Calculations on the recoil ejection of SiCl(OH) from the surface of non-crystalline SiO2 with OH, rearranged, then with added HCl at an areal density of 1.4 nm⁻² (SiCl(OH) launched as a whole with 17.84 eV along the outward normal, its Si having 2 bonds to surface O and lying 2.65 Å below the outermost atom, 1.45 nm² surface cell, T = 0 K, single trajectory) with r2SCAN molecular dynamics (remark: may be off, as the trajectory didn't conserve energy well; a learned potential made the glass) yield an off-normal angle of the SiClO(OH) trajectory as it gets clear of the surface of 41 degrees, a tangential translational energy of the SiClO(OH) fragment as it breaks free of the surface of 0.27 eV, an E_kin (rot. + vib.) of the outgoing SiClO(OH) as it escapes the surface of 2.19 eV, a total kinetic energy of the slab atoms at the moment the SiClO(OH) comes clear of 4.65 eV and a greatest atomic displacement in the substrate at the instant the recoiling SiClO(OH) escapes of 2.04 angstrom.

Calculations on the recoil ejection of GeH from the surface of OH/H-terminated Si0.5Ge0.5(100), OH on dimer Si and H on dimer Ge, on alternate sides of the row (8.068 eV recoil along the outward surface normal applied to GeH as a unit, 2 Ge-Ge and 1 Ge-Si surface bonds, Ge 2.09 Å beneath the topmost atom, 1.22 nm² supercell, T = 0 K, single MD trajectory) with r2SCAN molecular dynamics yield a polar emission angle as the Ge comes clear of the surface of 29 degrees, a lateral kinetic energy of the Ge atom as it clears the surface of 0.24 eV, a lattice kinetic energy as the departing Ge atom clears the slab of 0.88 eV and a Δr_max of the slab atoms as the ejected Ge comes clear of 2.66 angstrom.